First-principles data

* tetragonal Ba13Sn8Si6As22 (space group I-42m), vacant Si site (VSi), 4d site at (0, 0.5, 0.25): r²SCAN+rVV10 with HSE06 band edges (remark: further charges may be stable) N_unpaired (q = +2) 0.00, N_unpaired (q = +1) 1, N_unpaired (q = -2) 0.00, N_unpaired (q = -4) 0.00
* Cs2RbCo(CN)6 (space group P21/c), (010) surface, ending in N (out of CN2) over CN (out of CN2), C, Cs, N, C, RbCo, C, N, Cs, C, CN2, CN2 and C: r²SCAN E_surf 0.22 J/m2
* tetragonal CuIn3As2Se2 (space group P-4m2): r²SCAN+rVV10 formation energy -0.44 eV per atom
* C10H8CoN2S2 (space group C2/c), (110) surface, ending in H over H, C, C, H, CoN, N, CH, C, S and C2S: r²SCAN+rVV10 outward shift δz of outer H atoms with respect to mid-slab -0.26 angstrom
* tetragonal Be2SnGeP4 (space group I-4), Sb replacing Ge (SbGe), growth conditions giving the lowest defect formation energy: r²SCAN with HSE06 band edges (remark: further charges may be stable) midgap formation energy 1.17 eV
* monoclinic Sr6SeS5 (space group C2/m), S self-interstitial (S_i), growth conditions giving the lowest defect formation energy: r²SCAN+rVV10 with HSE06 band edges midgap formation energy 1.59 eV
* trigonal BaGeTeO6 (space group P312), Te self-interstitial (Te_i), growth conditions giving the lowest defect formation energy: r²SCAN with HSE06 band edges energy of formation for net charge +4 with the electron chemical potential at the VBM -4.99 eV, energy of formation for net charge +3 with the electron chemical potential at the VBM -3.35 eV, energy of formation for net charge +2 with the electron chemical potential at the VBM -1.33 eV, energy of formation for net charge +1 with the electron chemical potential at the VBM 1.11 eV, energy of formation for net charge 0 with the electron chemical potential at the VBM 4.38 eV
* monoclinic ZnP2S6 (space group C2/c), S self-interstitial (S_i), growth conditions giving the lowest defect formation energy: r²SCAN with HSE06 band edges (remark: further charges may be stable) midgap formation energy 0.99 eV
* (01-12)-oriented rhombohedral GaCr(BO3)2 surface (space group R-3), outermost layer a half-occupied layer of O, subsurface a half-occupied layer of B2O2, a half-occupied layer of O and GaCr, from the bulk band edges: HSE06 EA 4.11 eV
* olivine-type Ca2SiSe4, vacant Se site (VSe), 8d: 0.17, 0.54, 0.26: r²SCAN+rVV10 with HSE06 band edges (remark: further charges may be stable) (2+/1+) thermodynamic transition level above the valence band edge 1.02 eV, (2+/1+) thermodynamic transition level below the conduction band edge 2.43 eV, (1+/0) thermodynamic transition level above the valence band edge 1.30 eV, (1+/0) thermodynamic transition level below the conduction band edge 2.16 eV
* monoclinic HfO2 (space group P21/c), Si on Hf's site next to interstitial F: r²SCAN (remark: some electrons of Si_Hf–F_i(-3) may be the host's own; Si_Hf–F_i can rearrange into a lower defect; some electrons of Si_Hf(-2) may be the host's own; F_i can rearrange into a lower defect) pair binding energy (positive means attraction) for Si_Hf′′ + F_i′ → (Si_Hf–F_i)′′′ 0.05 eV
* rutile GeO2 (space group P42/mnm), H-H pair (H_i–H_i): r²SCAN pair binding energy (positive means attraction) for H_i^• + H_i^• → (H_i–H_i)^•• -0.26 eV